First-principles data

- rhombohedral K4ZnAsP [No. 160], Ba atom occupying a K lattice site (next to 3 As, 6 K and 1 P), sublattice concentration 1/16: optB88-vdW (remark: doubtful: it includes the strain energy of another functional's geometry) substitution energy -0.10 eV
- cubic MoCr4Pt [No. 216], Fe atom occupying a Cr lattice site, sublattice concentration 1/16: HSE06 (remark: doubtful: the cell isn't fully relaxed) substitution energy 0.20 eV
- monoclinic WAlO4 [No. 12], Bi atom occupying a W lattice site, sublattice concentration 1/8: PET-MAD-S 1.6 (machine-learned potential) substitution energy 5.59 eV
- SrMgAu2Ge2 [C2/m], Cu substituting for Au, 1 in 8: PBEsol (remark: doubtful) substitution energy 0.63 eV
- orthorhombic TiCuAl [No. 74], In atom occupying an Al lattice site, sublattice concentration 1/12: r2SCAN+D3(BJ) (remark: doubtful: it includes the strain energy of another functional's geometry) substitution energy 1.07 eV
- Ir, Cr substitutional, sublattice concentration 1/27: PBEsol substitution energy -1.08 eV
- monoclinic Au4InSb [No. 13], Ni atom occupying an Au lattice site (site 1 of 2), sublattice concentration 1/16: HSE06 (remark: doubtful: it includes the strain energy of another functional's geometry) substitution energy 0.14 eV
- InGa3Te3Se [P3m1], As substituting for Se, 1 in 4: r2SCAN+D3(BJ) (remark: doubtful) substitution energy 1.44 eV
- tetragonal Ag5InSn [No. 123], Sb atom occupying a Sn lattice site, sublattice concentration 1/4: optB88-vdW (remark: doubtful: it includes the strain energy of another functional's geometry) substitution energy -0.08 eV
- tetragonal In4PAs2Sb [No. 82], C atom occupying an As lattice site (site 2 of 2), sublattice concentration 1/8: r2SCAN substitution energy 3.61 eV
- monoclinic Y2IrSi2 [No. 12], Zn atom occupying a Si lattice site (next to 1 Ir, 1 Si and 7 Y), sublattice concentration 1/12: r2SCAN substitution energy 1.04 eV
- Nb2AlC MAX phase [No. 194], Mn atom occupying an Al lattice site, sublattice concentration 1/8: HSE06 substitution energy 1.18 eV
- SrSnO3 [Imma], V substituting for Sn, 1 in 6: PBEsol substitution energy -1.82 eV
- hexagonal Hf5Ge3 [No. 193], Au atom occupying a Hf lattice site (15-fold site), sublattice concentration 1/20: optB88-vdW (remark: doubtful: it includes the strain energy of another functional's geometry) substitution energy 1.15 eV
- tetragonal Mn2Ga5 [No. 127], Ti atom occupying a Mn lattice site, sublattice concentration 1/12: PBEsol substitution energy -0.71 eV
- high-pressure clinoenstatite (MgSiO3) [No. 15], C atom occupying a Si lattice site, sublattice concentration 1/8: r2SCAN substitution energy 6.36 eV
- hexagonal Ba2Sr3InGa5 [No. 187], Y atom occupying a Sr lattice site (14-fold site), sublattice concentration 1/12: r2SCAN substitution energy 0.08 eV
- tetragonal ScPdIn5 [No. 123], Hf atom occupying a Sc lattice site, sublattice concentration 1/4: r2SCAN+SOC (remark: doubtful: it includes the strain energy of another functional's geometry) substitution energy 1.23 eV
- tetragonal MgZnS2 [No. 115], In atom occupying a Mg lattice site, sublattice concentration 1/8: PBEsol substitution energy 2.93 eV
- Cu4In3AlSe8 [P1], Pb substituting for In (site 1 of 3), 1 in 6: LDA (remark: doubtful: it includes the strain energy of another functional's geometry) substitution energy 1.12 eV
- L12 VCo3, As atom occupying a vanadium lattice site, sublattice concentration 1/8: PET-OMat-S (machine-learned potential) substitution energy 0.55 eV
- trigonal Mg3Cd3Se4Te2 [No. 156], As atom occupying a Te lattice site (next to 4 Cd), sublattice concentration 1/8: PBEsol substitution energy 1.20 eV
- cinnabar (HgS) [P3221], Nb substituting for Hg, 1 in 12: HSE06 (remark: doubtful: it includes the strain energy of another functional's geometry) substitution energy 0.91 eV
- rhombohedral Si6C [No. 160], Ge atom occupying a C lattice site (site 1 of 2), sublattice concentration 1/8: rev-vdW-DF2 (remark: doubtful: it includes the strain energy of another functional's geometry) substitution energy -1.86 eV
- orthorhombic Au13Ag3 [No. 38], Cu atom occupying an Ag lattice site (next to 2 Ag and 10 Au), sublattice concentration 1/6: PBEsol substitution energy 0.20 eV
- trigonal Ti3WAl2C2 [No. 156], Mo atom occupying a Ti lattice site (site 2 of 3), sublattice concentration 1/12: PBEsol substitution energy 0.79 eV
- orthorhombic LiMnO2 [No. 70], Zn atom occupying a Li lattice site, sublattice concentration 1/8: HSE06 substitution energy 2.08 eV
- CaLa3Se4 [Cmmm], I substituting for Se (next to 2 Ca and 4 La), 1 in 16: r2SCAN+D3(BJ) (remark: doubtful: it includes the strain energy of another functional's geometry) substitution energy 1.95 eV
- V2CS [R-3m], Se substituting for S, 1 in 7: LDA (remark: doubtful: it includes the strain energy of another functional's geometry) substitution energy 1.12 eV
- tetragonal MgIn8 [No. 139], Zn atom occupying a Mg lattice site, sublattice concentration 1/4: SOGGA (remark: doubtful: it includes the strain energy of another functional's geometry) substitution energy 0.61 eV
- orthorhombic MgCdZn2O4 [No. 25], Al atom occupying a Zn lattice site, sublattice concentration 1/8: SCAN+rVV10 (remark: doubtful: it includes the strain energy of another functional's geometry) substitution energy -3.51 eV
- rhombohedral AgGaTe2 [No. 160], S atom occupying a Te lattice site (next to 1 Ag and 3 Ga), sublattice concentration 1/14: r2SCAN-L (remark: doubtful: it includes the strain energy of another functional's geometry) substitution energy 0.02 eV